Simulation summary

[DD-RSH-CAM] cubic CaF2 (space group Fm-3m), K interstitial (remark: the guest may have taken a host atom's site; this charge state isn't settled): minimum K–F interatomic distance in charge state -1 = 2.39 Å